Calculated properties

trigonal Sc2PtGa3 (P3m1) | HSE06 | calculated energy gap 0.00 eV
trigonal GaAlWO6 (P-31c), fixed InAlWO6 cell | PBEsol | calculated energy gap 2.09 eV